{"compound": "orthorhombic Zr4AlN2", "space_group": "No. 63", "method": "DFT-r2SCAN", "intrinsic coherence length ξ0 from r²SCAN [nm]": 1041, "London magnetic penetration depth of the defect-free crystal from r2SCAN [nm]": 71, "r2SCAN-calculated λ × mean-squared phonon energy [meV²]": 439, "Allen-Dynes logarithmic average frequency ωln calculated with the r2SCAN functional [meV]": 25.4}
{"compound": "tetragonal Nb2Si", "space_group": "No. 140", "system": "(110)-oriented surface", "method": "DFT-r2SCAN", "specific surface energy [J/m2]": 2.78}
{"compound": "orthorhombic HfPt3", "space_group": "No. 59", "system": "(001)-oriented surface", "method": "DFT-r2SCAN", "WF [eV]": 5.29}
{"compound": "tetragonal Ta4N5", "space_group": "No. 87", "method": "r²SCAN+rVV10", "ΔR between polarizations at 633 nm [points]": 15}
{"compound": "orthorhombic La3SnS6", "space_group": "No. 36", "method": "r²SCAN+rVV10", "net magnetization [μB per atom]": 0.00}
{"compound": "IrBi2", "space_group": "P21/c", "method": "r²SCAN+rVV10", "V/N [Å³/atom]": 24.7}
{"compound": "orthorhombic MoCoB", "space_group": "No. 62", "system": "(012)-oriented surface, no spin", "method": "DFT-r2SCAN", "specific surface energy [J/m2]": 3.58}
{"compound": "orthorhombic Rb2Zn3SiP4", "space_group": "No. 72", "method": "r²SCAN+rVV10", "bulk modulus [GPa]": 40}
{"compound": "cubic Pt7Cu", "space_group": "No. 225", "method": "r²SCAN, from the optical spectrum", "ωp,intra [eV]": 7.36}
{"compound": "Ca2Au3In5", "space_group": "Cmc21", "system": "(130) surface", "method": "r²SCAN+rVV10", "remark": "perhaps lowered by a distortion", "specific surface energy [J/m2]": 1.02}
{"compound": "lithium niobate-type magnesium metagermanate", "method": "r²SCANh", "net magnetization [μB per atom]": 0.00}
{"compound": "ScNbGaC", "space_group": "P-6m2", "method": "DFT-r2SCAN", "elastic shear modulus [GPa]": 97, "Young's modulus E [GPa]": 236}
{"compound": "tetragonal AgCu2SbSe4", "space_group": "No. 82", "method": "DFT-r2SCAN", "net magnetization [μB per atom]": 0.00}
{"compound": "CaZrGeO5", "space_group": "P-1", "method": "DFT-r2SCAN", "max. principal κL (300 K, BTE, r2SCAN) [W/(m K)]": 3.17}
{"compound": "tetragonal LiCuIn2Te4", "space_group": "No. 82", "method": "DFT-r2SCAN", "net magnetization [μB per atom]": 0.00}
{"compound": "monoclinic CoPd3Bi8", "space_group": "No. 10", "method": "r²SCAN+rVV10", "net magnetization [μB per atom]": 0.00}
{"compound": "Pr2NiSn6", "space_group": "Amm2", "method": "DFT-r2SCAN", "formation enthalpy [eV atom⁻¹]": -0.55}
{"compound": "tetragonal Ca2AgGa7", "space_group": "No. 115", "system": "(111)-oriented surface", "method": "DFT-r2SCAN", "specific surface energy [J/m2]": 0.85}
{"compound": "Mg3CdSe4", "space_group": "Pmn21", "method": "DFT-r2SCAN", "bulk modulus [GPa]": 50}
{"compound": "Ba2P6O17", "space_group": "P21", "method": "r²SCAN+rVV10", "theoretical energy gap [eV]": 6.24}
{"compound": "zinc-blende GaAs", "space_group": "F-43m", "method": "r²SCAN+rVV10", "formation enthalpy [eV atom⁻¹]": -0.44, "expt.": "formation enthalpy = -17 kcal/mol, or -0.369 eV/atom (298 K)"}
{"compound": "D03 Fe3Ga", "space_group": "Fm-3m", "system": "(100) surface", "method": "DFT-r2SCAN", "specific surface energy [J/m2]": 2.07}
{"compound": "trigonal CdMn2Cl6", "space_group": "No. 162", "method": "HSE06 with spin-orbit coupling where it matters, at 300 K", "remark": "without spin-orbit coupling", "conduction-band DOS effective mass from HSE06 [m_0]": 0.51}
{"compound": "triclinic Gd3AuO6", "space_group": "No. 2", "method": "DFT-r2SCAN", "formation enthalpy [eV atom⁻¹]": -2.90}
{"compound": "wurtzite cadmium(II) sulfide", "system": "temperature: 300", "method": "DFT-PBEsol", "lattice thermal conductivity along the most conductive direction at room temperature from the Boltzmann transport equation with PBEsol [W/(m K)]": 13.40, "PBEsol-BTE mean phonon thermal conductivity at room temperature neglecting phonon-isotope scattering [W/(m K)]": 13.15, "τ_4ph⁻¹/τ_tot⁻¹ of heat-carrying modes (300 K, BTE, PBEsol) [%]": 37.8, "thermal-conductivity-weighted median phonon mean free path Λ50 at room temperature (Boltzmann transport, PBEsol) [nm]": 136.9, "phonon thermal conductivity in the a direction at room temperature from the BTE with PBEsol force constants [W/(m K)]": 12.22, "κL along b at room temperature (BTE, PBEsol) [W/(m K)]": 12.22, "expt.": "thermal conductivity = 14 W/(m K) (greenockite, in the basal plane)"}
{"compound": "monoclinic CaV2O6 (calcium metavanadate)", "space_group": "No. 12", "method": "DFT-HSE06", "κL along a at room temperature (HSE06, BTE) [W/(m K)]": 2.07, "lattice thermal conductivity along the b axis at room temperature from the Boltzmann transport equation with HSE06 [W/(m K)]": 5.88, "HSE06 lattice thermal conductivity κ_lat in the c direction at room temperature from the phonon Boltzmann equation [W/(m K)]": 3.15, "phonon mean free path at 50% cumulative lattice thermal conductivity at room temperature (BTE, HSE06) [nm]": 4.9, "mean phonon thermal conductivity κph at room temperature for isotopically pure material (Boltzmann transport, HSE06) [W/(m K)]": 3.65, "relative weight of the four-phonon channel in the scattering of phonons that carry heat, from HSE06-based Boltzmann transport at room temperature [%]": 27.8}
{"compound": "tetragonal tantalum oxide phosphate", "method": "DFT-r2SCAN", "net magnetization [μB per atom]": 0.00}
{"compound": "monoclinic CuNb2Te4", "space_group": "No. 6", "system": "(10-2)-oriented surface", "method": "r²SCAN+rVV10", "specific surface energy [J/m2]": 0.54}
{"compound": "monoclinic NaGd2Te3", "space_group": "No. 12", "system": "temperature: 300", "method": "Boltzmann equation in PET-OMat, on a structure that the potential relaxed and DFT didn't", "average fractional linewidth Γ/ω at room temperature from the phonon BTE with an ML potential [%]": 2.50, "4ph share of the total scattering rate of heat-carrying phonons at room temperature (phonon BTE with an ML potential) [%]": 10.2, "phonon MFP at 50% of cumulative κL at room temperature from the Boltzmann transport equation with an MLIP [nm]": 61.7}
{"compound": "orthorhombic CaNdYBeO5", "space_group": "No. 33", "method": "DFT-r2SCAN", "formation enthalpy [eV atom⁻¹]": -3.47}
{"compound": "tetragonal NaZn2GaTe4", "space_group": "No. 82", "method": "r²SCAN with the gap of HSE06, with independent particles", "highest principal refractive index n_max (λ → ∞)": 2.67, "WDD single-effective-oscillator energy Eo [eV]": 4.1}
{"compound": "ZnAlCrO4", "space_group": "Imma", "method": "r²SCAN+U", "Λ50 (r2SCAN+U phonon BTE, 300 K) [nm]": 148.9, "r2SCAN+U BTE 4ph share of heat-carrying phonon scattering at room temperature [%]": 3.0}